compound, system, theory, Bader atomic charge of O in layer 1 [e], net Bader charge on the O atom in the second atomic layer [e], QTAIM charge of the O atom in the sixth atomic layer [e]
clean (110) surface of GaP, "neutral O atom on P's site, 1.25 nm² cell", r2SCAN+rVV10, -1.28, -1.29, -1.28